With rev-vdW-DF2, we obtain for Ga4N in P-43m a density of states within about 0.2 eV of the Fermi energy of 0.466 states/eV per atom.